[PBEsol on HSE06 geometries] 4H-SiC in P63mc, As on Si's site next to a vacancy of Si, 4H polytype, charge -2, spin 1/2, on the quasi-cubic site of Si and the quasi-cubic site of Si, about C1 symmetry, nucleus: Si with 4 C at 1.83 to 1.90 Å, 1.83 Å from the atom with the most spin: net spin on the atom (in its Voronoi cell) = 0.010 electrons
[HSE06] monoclinic hafnia in #14, Co_i defect, charge +2, spin 1/2, about Ci symmetry, nucleus: Hf with 7 O at 2.05 to 2.23 Å and 1 Co at 2.53 Å, 2.53 Å from the atom with the most spin, mean of 2 alike: net spin on the atom (in its Voronoi cell) = -0.004 electrons, net d spin on the atom (in its PAW sphere) = -0.003 electrons
[r²SCAN on HSE06 geometries] alpha-germanium, Ge_i defect, at the measured lattice, charge +1, spin 1/2, about Cs symmetry, nucleus: Ge with 5 Ge at 2.41 to 2.82 Å, 5.13 Å from the atom with the most spin (remark: this charge is never the stable one): net spin on the atom (in its Voronoi cell) = 0.040 electrons
[r²SCAN on HSE06 geometries] beta-silicon nitride, P_N defect, charge -1, spin 1/2, on the N site with 3 Si at a mean 1.74 Å, about C1 symmetry, nucleus: Si with 3 N at 1.75 to 1.76 Å, 1 P at 2.18 Å and 1 Si at 2.45 Å, with the most spin (remark: this charge is never the stable one): net spin on the atom (in its Voronoi cell) = 0.324 electrons